Computed values

compound; symmetry; functional; result
Sc4SnC2Bi; P-6m2; DFT (r2SCAN); "Drude plasma energy ħΩ_p 4.43 eV; √⟨v_F²⟩ 5.56 ×10⁵ m/s; ρ_0 × λ 18.5 ×10⁻¹⁶ Ω m²; minimum plasma frequency 1.03 eV; largest intraband plasma frequency 5.38 eV; resistivity–mean free path product along the best axis 13.0 ×10⁻¹⁶ Ω m²"
CaLa3Y3Se8; R-3m; r2SCAN+rVV10; "reflectance dip wavelength 510 nm; minimum reflectance of the dip 9 %"
NbMn2P12; C2/c; DFT (r2SCAN); magnetization M 0.00 μ_B/atom
NiCoTe4; P2/m; r2SCAN+rVV10; "abs. cross section per particle volume (small sphere in water, 400–700 nm) 18 μm²/μm³; abs. cross section per particle volume (small sphere in water, 700–1350 nm) 4.9 μm²/μm³"
Na2ThSnTe4; P2/m; r2SCAN+rVV10 shifted to the HSE06 gap; "long-wavelength refractive index 3.01; ε_inf 9.07; index of refraction at 589 nm 3.81; Δn (long-wavelength limit) 0.420; birefringence (λ = 589 nm) 1.143; threshold energy for direct absorption of 1 per micrometer 1.95 eV"
ZnCr2O4; P1; r2SCAN+U; "shortest Cr–O distance 1.89 Å; shortest Zn–O distance 1.93 Å"
La4IrGe3; Pmm2; DFT (r2SCAN); magnetization M 0.10 μ_B/atom
CaAu2Si; Cmcm; DFT (r2SCAN); "spectral width of the indefinite-permittivity range 0.00 eV; mean ε2 over 800–2500 nm (interband only, no Drude term) 29"
YFe2SiP; I4mm; DFT (r2SCAN); "shear modulus 86.5 GPa; Young modulus 208 GPa; Poisson's ratio (μ) 0.21; crystal density 5.83 g cm⁻³; B 117 GPa; Ranganathan–Ostoja-Starzewski anisotropy index 0.30"
NiAuBi2; P-3m1; DFT (r2SCAN); E_form -0.01 eV/atom
spinel Co3S4; -; DFT (r2SCAN); shortest Co–S distance 2.24 Å
TiWMnFe; F-43m; DFT (r2SCAN); "interband part of Im ε(ω) at a photon energy of 0.5 eV 71; interband part of Im ε(ω) at a photon energy of 0.75 eV 50; interband part of Im ε(ω) at a photon energy of 1 eV 29; interband part of Im ε(ω) at a photon energy of 1.25 eV 30; interband part of Im ε(ω) at a photon energy of 1.5 eV 33; interband part of Im ε(ω) at a photon energy of 2 eV 42"
AgHgPO4; Fdd2; r2SCAN+SOC; "valence-band spin-splitting energy 17 meV; energy separation of the spin-split conduction bands 0.00 meV; linear spin-splitting coefficient of the conduction band 0.09 eV Å"
BaVSe3; P21/m; r2SCAN+rVV10; "hole effective mass along the b axis 3.7 m_0; [101] hole mass 17 m_0; [10−1] hole mass 32 m_0"
Cs3NaU2Se6; C2/m; hybrid DFT (HSE06); computed E_g^dir 2.34 eV
TaNbNiPt; P4mm; DFT (r2SCAN); "interband part of Im ε(ω) at a photon energy of 0.5 eV 24; interband part of Im ε(ω) at a photon energy of 0.75 eV 39; interband part of Im ε(ω) at a photon energy of 1 eV 41; interband part of Im ε(ω) at a photon energy of 1.25 eV 28; interband part of Im ε(ω) at a photon energy of 1.5 eV 26; interband part of Im ε(ω) at a photon energy of 2 eV 27"